First-principles data

DFT (r2SCAN) predicts that Ti₂Ta₃Mo₄ in No. 164 has a reflectivity (450 nm) of 53 %, a reflectivity (550 nm) of 54 %, a reflectivity (633 nm) of 56 % and a reflectivity (650 nm) of 57 %.
DFT (r2SCAN) predicts that ZrNi2Zn in P63/mmc has a reflectivity (450 nm) of 47 %, a reflectivity (550 nm) of 49 %, a reflectivity (633 nm) of 55 % and a reflectivity (650 nm) of 56 %.
DFT (r2SCAN) gives Sr₂Au₃Ga₅ in No. 72 a reflectivity (450 nm) of 57 %, a reflectivity (550 nm) of 65 %, a reflectivity (633 nm) of 66 % and a reflectivity (650 nm) of 66 %.
DFT (r2SCAN) predicts that ordered LaGa₂.₅Al₀.₅ in No. 38 has a reflectivity (450 nm) of 60 %, a reflectivity (550 nm) of 63 %, a reflectivity (633 nm) of 67 % and a reflectivity (650 nm) of 67 %.